According to r²SCAN+D3(BJ)-ATM, MgHfZrIn₃ intermetallic [I4/mmm] (remark: doubtful: the cell and its end members may not have kept one structure) has an energy of mixing from MgHf2In3 and MgZr2In3 in the P4/mmm structure of 0.409 meV/atom.
At the r²SCAN+D3(BJ)-ATM level, Mg2HfZr3In6 [I4mm] (remark: doubtful: the cell and its end members may not have kept one structure) shows an energy of mixing from MgHf2In3 and MgZr2In3 in the P4/mmm structure of 0.224 meV/atom.